Relaxed structures from a DFT study of Ni on Ga's site in Ga3AlP4 (P-43m)

They can include metastable forms and reference structures, such as a clean host or a free molecule. Learned potentials proposed many of the starting structures, and made any amorphous part.

A periodic cell (Al6Ga17NiP24, charge +1), relaxed in DD-RSH-CAM:
48
Lattice="-5.4595 -5.4595 5.4595 -5.4595 5.4595 5.4595 -5.4595 0 -10.9189" pbc="T T T"
P -6.915 1.394 -6.753
Ga -8.147 -2.726 -5.525
Al -10.906 -0.022 -5.456
Al -5.458 0.021 -5.471
Ga -8.253 2.752 -5.413
P -9.492 -4.069 -4.174
P -6.825 -1.362 -4.125
P -9.593 1.353 -4.082
P -4.099 1.352 -4.096
Ga -8.205 -0.025 -2.763
Ni -10.917 -2.896 -2.749
Ga -2.733 -0.02 -2.736
Ga -10.93 2.745 -2.736
Ga -5.467 2.707 -2.732
P -9.579 -1.372 -1.362
P -4.104 -1.377 -1.369
P -6.849 1.343 -1.373
P -12.266 1.351 -1.398
P -9.57 4.123 -1.381
Ga -8.199 -2.765 -0.013
Al -10.953 -0.014 -0.01
Al -5.475 -0.016 -0.022
Ga -8.212 2.729 -0.023
P -6.839 -1.365 1.343
P -9.567 1.348 1.343
P -4.128 1.347 1.345
P -12.284 -1.37 1.37
P -1.359 -1.337 1.357
P -6.831 4.077 1.353
Ga -5.472 -2.741 2.712
Ga -13.651 0.014 2.711
Ga -8.204 -0.013 2.721
Ga -2.739 0.016 2.711
Ga -10.926 2.724 2.716
Ga -5.472 2.714 2.726
P -6.828 -4.101 4.085
P -9.568 -1.369 4.1
P -4.107 -1.366 4.081
P -6.833 1.338 4.105
P -12.277 1.353 4.09
P -4.124 4.093 4.096
Al -5.458 -5.438 5.45
Ga -8.2 -2.764 5.453
Al -10.93 -0.01 5.462
Ga -8.186 2.73 5.463
P -6.841 -1.376 6.827
P -9.559 1.354 6.814
Ga -8.205 -0.016 8.196

A periodic cell (Al6Ga17NiP24, net moment 3 μB), relaxed in HSE06:
48
Lattice="-5.4595 -5.4595 5.4595 -5.4595 5.4595 5.4595 -5.4595 0 -10.9189" pbc="T T T"
Ga -8.173 0.013 -8.193
P -6.789 1.402 -6.858
P -9.546 -1.357 -6.823
Al -5.448 0.017 -5.476
Ga -8.177 2.734 -5.469
Al -10.92 -5.438 -5.439
Ga -8.2 -2.731 -5.448
Al -10.91 -0.014 -5.442
P -6.82 -1.354 -4.109
P -9.546 1.367 -4.1
P -9.599 -4.043 -4.045
P -12.237 -1.408 -4.048
Ni -10.922 -2.729 -2.721
Ga -13.633 -0.015 -2.725
Ga -8.199 -0.014 -2.738
Ga -2.725 -0.001 -2.731
Ga -10.918 2.729 -2.728
Ga -5.461 2.73 -2.727
P -15.016 -1.353 -1.35
P -9.597 -1.407 -1.408
P -4.094 -1.365 -1.366
P -12.288 1.367 -1.359
P -6.83 1.356 -1.368
P -9.549 4.094 -1.365
Ga -8.198 -2.731 -0.018
Al -10.924 -0.014 -0.016
Al -5.461 -0.001 -0.001
Ga -8.186 2.726 0
P -9.551 -4.091 1.365
P -12.287 -1.357 1.368
P -6.829 -1.368 1.357
P -9.554 1.352 1.354
P -4.096 1.364 1.364
P -6.817 4.093 1.364
Ga -5.453 -2.73 2.727
Ga -13.663 0.018 2.727
Ga -8.187 -0.003 2.729
Ga -10.916 2.731 2.718
Ga -5.456 2.73 2.74
P -6.82 -4.091 4.095
P -9.545 -1.368 4.102
P -12.277 1.365 4.091
P -6.817 1.352 4.104
Ga -8.172 -2.73 5.475
Al -10.914 0.001 5.458
Ga -8.188 2.725 5.456
P -9.544 1.356 6.827
P -6.824 4.094 6.822

A periodic cell (Al6Ga17NiP24, charge -1, net moment 2 μB), relaxed in HSE06:
48
Lattice="-5.4595 -5.4595 5.4595 -5.4595 5.4595 5.4595 -5.4595 0 -10.9189" pbc="T T T"
P -6.851 1.334 -6.87
Al -5.489 0.009 -5.491
Ga -8.178 2.703 -5.491
Al -10.904 -5.439 -5.431
Ga -8.219 -2.765 -5.423
Al -10.929 -0.033 -5.422
P -6.82 -1.366 -4.103
P -9.552 1.37 -4.099
P -9.625 -4.044 -4.039
P -12.219 -1.427 -4.038
Ga -5.467 -2.732 -2.735
Ga -13.615 -0.033 -2.749
Ga -8.164 0.025 -2.732
Ga -2.743 0.009 -2.742
Ga -10.923 2.723 -2.726
Ni -10.913 -2.726 -2.608
P -15.016 -1.351 -1.356
P -4.1 -1.365 -1.367
P -9.521 -1.326 -1.406
P -12.293 1.367 -1.358
P -6.795 1.392 -1.372
P -9.55 4.103 -1.373
Ga -8.196 -2.7 -0.036
Al -10.893 -0.004 -0.031
Al -5.456 0.011 0.001
Ga -8.186 2.738 -0.008
P -9.559 -4.085 1.336
P -12.276 -1.361 1.337
P -6.815 -1.369 1.362
P -9.549 1.368 1.362
P -4.092 1.362 1.368
P -6.82 4.101 1.365
Ga -10.903 -2.705 2.714
Ga -5.465 -2.749 2.738
Ga -13.672 0.017 2.68
Ga -8.174 0.008 2.73
Ga -2.754 -0.034 2.746
Ga -5.45 2.734 2.738
P -6.836 -4.109 4.099
P -9.531 -1.362 4.1
P -4.114 -1.393 4.111
P -12.289 1.353 4.085
P -6.806 1.358 4.108
Al -10.915 0.002 5.45
Ga -8.154 -2.711 5.494
Ga -8.186 2.723 5.457
P -9.549 1.352 6.826
P -6.828 4.09 6.821

A periodic cell (Al6Ga17NiP24, charge +1, net moment 2 μB), relaxed in DD-RSH-CAM with forces of up to 0.14 eV/Å left:
48
Lattice="-5.4595 -5.4595 5.4595 -5.4595 5.4595 5.4595 -5.4595 0 -10.9189" pbc="T T T"
P -9.556 -1.375 -6.815
P -6.861 1.401 -6.85
Ga -8.178 -2.752 -5.469
Al -5.448 0.022 -5.499
Ga -8.208 2.731 -5.462
Al -10.926 -5.444 -5.442
Al -10.903 -0.029 -5.445
P -9.554 -4.071 -4.097
P -6.809 -1.356 -4.129
P -9.574 1.36 -4.094
P -4.1 1.355 -4.103
Ga -8.15 0.026 -2.777
Ni -10.837 -2.685 -2.682
Ga -5.454 -2.719 -2.734
Ga -2.729 -0.012 -2.733
Ga -10.926 2.739 -2.732
P -4.097 -1.363 -1.361
P -12.275 1.357 -1.377
P -6.811 1.369 -1.365
P -9.557 4.108 -1.379
P -9.452 -1.269 -1.278
Ga -8.154 -2.779 0.015
Al -10.949 0.016 0.014
Al -5.462 -0.006 -0.008
Ga -8.195 2.735 -0.014
P -12.279 -1.371 1.357
P -6.816 -1.358 1.362
P -1.368 -1.357 1.357
P -4.12 1.346 1.363
P -9.547 1.362 1.361
P -6.821 4.084 1.366
Ga -10.907 -2.731 2.721
Ga -5.462 -2.742 2.734
Ga -13.654 0.005 2.701
Ga -8.191 -0.01 2.735
Ga -2.734 -0.002 2.72
Ga -5.46 2.722 2.742
P -6.823 -4.101 4.101
P -9.559 -1.364 4.103
P -12.266 1.347 4.08
P -6.822 1.34 4.116
P -4.117 4.103 4.114
Ga -8.203 -2.763 5.46
Al -10.924 -0.009 5.462
Ga -8.191 2.721 5.463
P -6.857 -1.39 6.845
P -9.564 1.356 6.821
Ga -8.208 -0.008 8.201

A periodic cell (Al6Ga17NiP24, net moment 3 μB), relaxed in DD-RSH-CAM with forces of up to 0.11 eV/Å left:
48
Lattice="-5.4595 -5.4595 5.4595 -5.4595 5.4595 5.4595 -5.4595 0 -10.9189" pbc="T T T"
Ga -8.174 0.001 -8.171
P -6.808 1.368 -6.821
Ga -8.204 -2.759 -5.456
Al -5.482 -0.002 -5.471
Ga -8.185 2.701 -5.472
P -9.567 -4.082 -4.079
P -12.266 -1.356 -4.093
P -6.82 -1.377 -4.107
P -4.106 1.344 -4.098
P -9.575 1.361 -4.106
Ga -8.171 0.016 -2.773
Ni -10.899 -2.694 -2.699
Ga -5.464 -2.725 -2.717
Ga -2.724 -0.006 -2.729
Ga -10.922 2.73 -2.73
P -15.01 -1.361 -1.361
P -4.097 -1.359 -1.357
P -12.29 1.361 -1.377
P -6.814 1.365 -1.366
P -9.564 4.102 -1.363
P -9.48 -1.286 -1.284
Ga -8.172 -2.776 0.015
Al -16.362 0.004 0.012
Al -10.959 0.016 0.012
Al -5.451 0.005 0
Ga -8.196 2.731 -0.013
P -12.286 -1.375 1.359
P -6.818 -1.359 1.359
P -1.361 -1.358 1.359
P -9.561 1.365 1.361
P -4.087 1.357 1.361
P -6.819 4.091 1.355
Ga -10.903 -2.722 2.724
Ga -5.455 -2.734 2.739
Ga -13.667 -0.005 2.702
Ga -8.188 0.002 2.728
Ga -5.445 2.733 2.725
P -6.816 -4.106 4.104
P -9.552 -1.358 4.099
P -4.105 -1.365 4.105
P -12.279 1.343 4.086
P -6.816 1.37 4.085
Ga -8.17 -2.726 5.468
Al -10.919 -0.005 5.457
Al -5.481 -0.006 5.456
Ga -8.188 2.725 5.461
P -9.569 1.364 6.817
Ga -8.189 -0.011 8.163

A periodic cell (Al6Ga17NiP24, atomic moments summing to 2.1 μB), relaxed in r2SCAN:
48
Lattice="-5.4595 -5.4595 5.4595 -5.4595 5.4595 5.4595 -5.4595 0 -10.9189" pbc="T T T"
Ga -8.167 0.015 -8.187
P -6.779 1.413 -6.869
P -9.545 -1.359 -6.823
Al -5.451 0.02 -5.48
Ga -8.175 2.728 -5.473
Al -10.919 -5.436 -5.438
Ga -8.2 -2.732 -5.447
Al -10.91 -0.017 -5.439
P -6.821 -1.353 -4.109
P -9.545 1.366 -4.098
P -9.602 -4.036 -4.039
P -12.228 -1.417 -4.04
Ni -10.92 -2.73 -2.721
Ga -13.633 -0.017 -2.729
Ga -8.201 -0.018 -2.734
Ga -2.725 -0.002 -2.731
Ga -10.919 2.729 -2.731
Ga -5.462 2.728 -2.727
P -15.013 -1.353 -1.352
P -9.601 -1.416 -1.415
P -4.094 -1.364 -1.365
P -12.289 1.365 -1.361
P -6.832 1.356 -1.368
P -9.55 4.095 -1.368
Ga -8.2 -2.731 -0.017
Al -10.923 -0.016 -0.019
Al -5.46 0.001 0.002
Ga -8.186 2.727 -0.001
P -9.551 -4.09 1.366
P -12.288 -1.359 1.365
P -6.831 -1.365 1.36
P -1.366 -1.365 1.36
P -9.552 1.353 1.353
P -4.092 1.365 1.367
P -6.818 4.092 1.366
Ga -5.454 -2.729 2.729
Ga -13.664 0.018 2.725
Ga -8.19 -0.004 2.732
Ga -10.916 2.731 2.717
Ga -5.455 2.729 2.739
P -6.822 -4.089 4.097
P -9.548 -1.368 4.103
P -12.279 1.369 4.089
P -6.816 1.352 4.103
Ga -8.171 -2.727 5.479
Al -10.916 0.002 5.459
Ga -8.188 2.722 5.456
P -9.545 1.358 6.828

A periodic cell (Al6Ga17NiP24, charge -1, net moment 2 μB), relaxed in DD-RSH-CAM:
48
Lattice="-5.4595 -5.4595 5.4595 -5.4595 5.4595 5.4595 -5.4595 0 -10.9189" pbc="T T T"
Ga -8.206 -0.023 -8.17
P -6.873 1.299 -6.775
Ga -8.196 2.714 -5.459
Ga -8.2 -2.758 -5.444
Al -5.481 -0.014 -5.449
P -9.575 -4.079 -4.09
P -12.245 -1.364 -4.093
P -6.823 -1.376 -4.083
P -9.568 1.366 -4.09
Ni -10.958 -2.77 -2.664
Ga -5.47 -2.736 -2.717
Ga -8.19 0.004 -2.72
Ga -2.735 0.004 -2.734
Ga -10.928 2.727 -2.722
P -4.105 -1.358 -1.358
P -9.554 -1.347 -1.387
P -12.283 1.362 -1.362
P -6.805 1.378 -1.369
P -9.559 4.111 -1.367
Ga -8.204 -2.696 -0.024
Al -16.351 0.011 0.01
Al -10.895 -0.003 -0.024
Al -5.457 0.014 0.005
Ga -8.192 2.738 -0.011
P -9.555 -4.095 1.349
P -12.27 -1.359 1.344
P -6.816 -1.359 1.363
P -1.359 -1.356 1.358
P -9.561 1.373 1.363
P -4.087 1.363 1.36
P -6.818 4.104 1.356
Ga -10.911 -2.716 2.716
Ga -5.469 -2.739 2.74
Ga -13.661 0.01 2.687
Ga -8.184 0.012 2.728
Ga -5.448 2.738 2.725
P -6.83 -4.108 4.106
P -9.551 -1.356 4.095
P -4.116 -1.382 4.11
P -12.293 1.353 4.101
P -6.811 1.373 4.093
Ga -8.163 -2.699 5.478
Al -10.919 0.007 5.452
Al -5.473 -0.003 5.469
Ga -8.185 2.733 5.46
P -9.561 1.365 6.821
Ga -8.165 -0.015 8.161
P -9.552 -1.356 9.552
